Calculated properties

BaPtZn [P63/mmc], neutral Ba vacancy (site 2 of 2), 36-atom cell, from the pure elements by PET-OMAD-S (machine-learned potential) → formation energy E_f 3.00 eV
tetragonal Sc2ZnAl [P4/mmm, no. 123] by PBEsol → calculated bandgap energy 0.00 eV
triclinic Mn2Fe5 [P-1, no. 2], (010) surface plane, slab thickness = 10.6 Å by HSE12s → average DOS within approximately ±0.2 eV of the Fermi level 0.288 states/eV per atom, spin polarization near E_F -8.62 %, largest single-site spin moment (m_max) 4.247 Bohr magnetons
SnSe2, P substituting for Se in a sheet, 1 in 24 by PBEsol → calculated max. energy gap near E_F 0.671 eV, calculated E_gap (HOMO-LUMO) 0.000 eV
stage-2 lithiated graphite (LiC12), sheet, 1 layer thick by rev-vdW-DF2 → formation energy -0.03 eV/atom
rhombohedral Pb4S2SeTe [R-3m, no. 166], (10-10) surface plane, slab thickness = 5.0 Å by PBEsol → CBM depth below vacuum 4.04 eV
orthorhombic Zr4PN2 [Cmcm, no. 63], O_N defect, substituted fraction x = 1/8 by r²SCAN+D3(BJ) → ΔE_sub -1.40 eV
Ta2VCr [P4/mmm] by HSE06 → average DOS within approximately ±0.4 eV of the Fermi level 1.055 states/eV per atom, enthalpy of mixing ΔH_mix from the P4/mmm end members V3Cr and Ta3Cr 16.32 meV atom⁻¹